First-principles data

r2SCAN predicts that an isolated Y atom dissolved in sp²-bonded a-BN (charge state +3, averaged over the lowest-energy site in each cell) (remark: this method missed its lab check; the glass is a bond-switching model) has a distance from Y to its nearest atom of 2.22 Å.